Simulation summary

vdW-DF run on BaCuZn3 in I4mm, on the lattice of BaPtZn3 finished: mean density of states in a window of roughly ±0.2 eV centred on EF = 0.603 states/eV per atom
GGA-PBEsol run on Mg2Cd2SeS3 in P1 finished: vt (polycrystal) = 2.020 km s⁻¹, θD from elastic constants = 235.9 K